First-principles data

With r²SCAN+rVV10, we obtain for glassy C:H (8 at.% H, 2.359 g/cc) (remark: a learned potential made the glass; this method failed its lab check; its conductivities tend to be low) a Allen-Feldman thermal conductivity at 300 K of 1.78 W/(m K) and a thermal diffusivity at 300 K of 0.973 mm²/s.